{"compound": "the gas-phase reaction SeEt2 → SeEt + Et", "method": "a collision-limit estimate on ωB97M-V//PBE0-D3(BJ)", "remark": "not checked against measurements", "log10 of an upper bound on the high-pressure rate constant in s⁻¹ (200 °C)": -8.8, "log10 of an upper bound on the high-pressure rate constant in s⁻¹ (300 °C)": -3.8, "log10 of an upper bound on the high-pressure rate constant in s⁻¹ (400 °C)": -0.3}
{"compound": "the gas-phase reaction [ZnH(SH)]2 → 2 ZnH(SH)", "method": "a collision-limit estimate on ωB97M-V//PBE0-D3(BJ)", "remark": "not checked against measurements", "log10 of an upper bound on the high-pressure rate constant in s⁻¹ (200 °C)": 8.7, "log10 of an upper bound on the high-pressure rate constant in s⁻¹ (300 °C)": 10.3, "log10 of an upper bound on the high-pressure rate constant in s⁻¹ (400 °C)": 11.4}
{"compound": "gas-phase reaction TiF4(OMe2) → TiF4 + Me2O", "method": "a collision-limit estimate on ωB97M(2)//PBE0-D3(BJ)", "remark": "not checked against measurements", "log10 of an upper bound on the high-pressure rate constant in s⁻¹ (200 °C)": 10.4, "log10 of an upper bound on the high-pressure rate constant in s⁻¹ (300 °C)": 11.6, "log10 of an upper bound on the high-pressure rate constant in s⁻¹ (400 °C)": 12.5}
{"compound": "the gas-phase reaction B(NH2)2(NMe2) → B(NH2)(NMe2) + NH2", "method": "a collision-limit estimate on r²SCAN-D4//PBE0-D3(BJ)", "remark": "not checked against measurements", "log10 of an upper bound on the high-pressure rate constant in s⁻¹ (200 °C)": -34.3, "log10 of an upper bound on the high-pressure rate constant in s⁻¹ (300 °C)": -25.1, "log10 of an upper bound on the high-pressure rate constant in s⁻¹ (400 °C)": -18.6}
{"compound": "gas-phase reaction InMe(NMe2)2 → In(NMe2)2 + Me", "method": "a collision-limit estimate on CCSD(T)//PBE0-D3(BJ)", "remark": "not checked against measurements; the program warned about an electronic state", "log10 of an upper bound on the high-pressure rate constant in s⁻¹ (200 °C)": -11.2, "log10 of an upper bound on the high-pressure rate constant in s⁻¹ (300 °C)": -6.1, "log10 of an upper bound on the high-pressure rate constant in s⁻¹ (400 °C)": -2.5}
{"compound": "gas-phase reaction Ru(guan)3 → Ru(guan)2 + guan", "system": "guan: N,N'-diisopropyl-2-dimethylamidoguanidinato", "method": "a collision-limit estimate on ωB97M-V//PBE0-D3(BJ)", "remark": "not checked against measurements", "log10 of an upper bound on the high-pressure rate constant in s⁻¹ (200 °C)": -6.7, "log10 of an upper bound on the high-pressure rate constant in s⁻¹ (300 °C)": -1.5, "log10 of an upper bound on the high-pressure rate constant in s⁻¹ (400 °C)": 2.0}
{"compound": "gas-phase reaction TeH(vinyl) → TeH + vinyl", "method": "a collision-limit estimate on ωB97M(2)//PBE0-D3(BJ)", "remark": "not checked against measurements; spin-orbit coupling is treated only roughly", "log10 of an upper bound on the high-pressure rate constant in s⁻¹ (200 °C)": -11.5, "log10 of an upper bound on the high-pressure rate constant in s⁻¹ (300 °C)": -6.5, "log10 of an upper bound on the high-pressure rate constant in s⁻¹ (400 °C)": -3.0}
{"compound": "the gas-phase reaction [BH2(NMe2)]2 → 2 BH2(NMe2)", "method": "a collision-limit estimate on CCSD(T)//PBE0-D3(BJ)", "remark": "not checked against measurements", "log10 of an upper bound on the high-pressure rate constant in s⁻¹ (200 °C)": 10.8, "log10 of an upper bound on the high-pressure rate constant in s⁻¹ (300 °C)": 12.4}
{"compound": "gas-phase reaction WF(OH)5 → WF(OH)4 + OH", "method": "a collision-limit estimate on ωB97M(2)//PBE0-D3(BJ)", "remark": "not checked against measurements", "log10 of an upper bound on the high-pressure rate constant in s⁻¹ (200 °C)": -19.7, "log10 of an upper bound on the high-pressure rate constant in s⁻¹ (300 °C)": -13.2, "log10 of an upper bound on the high-pressure rate constant in s⁻¹ (400 °C)": -8.6}
{"compound": "gas-phase reaction GaCl2(NEtMe) → GaCl2 + NEtMe", "method": "a collision-limit estimate on ωB97M-V//PBE0-D3(BJ)", "remark": "not checked against measurements", "log10 of an upper bound on the high-pressure rate constant in s⁻¹ (200 °C)": -14.0, "log10 of an upper bound on the high-pressure rate constant in s⁻¹ (300 °C)": -8.1, "log10 of an upper bound on the high-pressure rate constant in s⁻¹ (400 °C)": -4.0}
{"compound": "gas-phase reaction ZrCpCl3 → ZrCl3 + Cp", "method": "a collision-limit estimate on ωB97M-V//PBE0-D3(BJ)", "remark": "not checked against measurements", "log10 of an upper bound on the high-pressure rate constant in s⁻¹ (200 °C)": -24.8, "log10 of an upper bound on the high-pressure rate constant in s⁻¹ (300 °C)": -16.9, "log10 of an upper bound on the high-pressure rate constant in s⁻¹ (400 °C)": -11.4}
{"compound": "gas-phase reaction Ge(NH2)4 → Ge(NH2)3 + NH2", "method": "a collision-limit estimate on PBE0-D3(BJ)", "remark": "not checked against measurements", "log10 of an upper bound on the high-pressure rate constant in s⁻¹ (200 °C)": -19.7, "log10 of an upper bound on the high-pressure rate constant in s⁻¹ (300 °C)": -12.9, "log10 of an upper bound on the high-pressure rate constant in s⁻¹ (400 °C)": -8.2}
{"compound": "gas-phase reaction FeCpH(CO)2 → FeH(CO)2 + Cp", "method": "a collision-limit estimate on PBE0-D3(BJ)", "remark": "not checked against measurements; a ground state's spin is unsure", "log10 of an upper bound on the high-pressure rate constant in s⁻¹ (200 °C)": -19.9, "log10 of an upper bound on the high-pressure rate constant in s⁻¹ (300 °C)": -12.4, "log10 of an upper bound on the high-pressure rate constant in s⁻¹ (400 °C)": -7.1}
{"compound": "the gas-phase reaction [Ge(NH2)2]2 → 2 Ge(NH2)2", "method": "a collision-limit estimate on CCSD(T)//PBE0-D3(BJ)", "remark": "not checked against measurements", "log10 of an upper bound on the high-pressure rate constant in s⁻¹ (200 °C)": 10.5, "log10 of an upper bound on the high-pressure rate constant in s⁻¹ (300 °C)": 12.0, "log10 of an upper bound on the high-pressure rate constant in s⁻¹ (400 °C)": 13.0}
{"compound": "gas-phase reaction HfI3 → HfI2 + I", "method": "a collision-limit estimate on ωB97M(2)//PBE0-D3(BJ)", "remark": "not checked against measurements", "log10 of an upper bound on the high-pressure rate constant in s⁻¹ (200 °C)": -23.7, "log10 of an upper bound on the high-pressure rate constant in s⁻¹ (300 °C)": -16.9, "log10 of an upper bound on the high-pressure rate constant in s⁻¹ (400 °C)": -12.1}
{"compound": "gas-phase reaction NI2 → NI + I", "method": "a collision-limit estimate on CCSD(T)//PBE0-D3(BJ)", "remark": "not checked against measurements", "log10 of an upper bound on the high-pressure rate constant in s⁻¹ (200 °C)": 1.9, "log10 of an upper bound on the high-pressure rate constant in s⁻¹ (300 °C)": 4.3, "log10 of an upper bound on the high-pressure rate constant in s⁻¹ (400 °C)": 6.0}